Calculated properties

1. Bi2 Pt4 Sb2 Ti3 (I-42m): r²SCAN mean longitudinal polar phonon 26 meV
2. lanthanum oxyselenide (La2O2Se) (I4/mmm): r²SCAN mean longitudinal polar phonon 38 meV
3. Ba1 Ca1 Se2 (R-3m): r2SCAN+rVV10 and r2SCAN mean longitudinal polar phonon 26 meV
4. Ba3 O1 Si1 (Pnma): r2SCAN+rVV10 and r2SCAN mean longitudinal polar phonon 28 meV